Computed values

CdCr2VO6 (#146), +1% strain applied along the [11-20] axis
functional: DFT (r2SCAN)
remark: doubtful: the cells may differ in a second way, such as a distortion that only some of them made, so their differences needn't come from the stated change
mean distance to the nearest neighbour: 1.950 Å
shortest distance from O to its first shell of neighbours: 1.835 Å

CuGaSi2O6 (R3), +2% biaxial strain in the (0001) plane, other dimensions held
functional: hybrid DFT (HSE06)
mean distance to the nearest neighbour: 1.827 Å
shortest distance from Ga to its first shell of neighbours: 1.952 Å
longest distance from Ga to its first shell of neighbours: 2.182 Å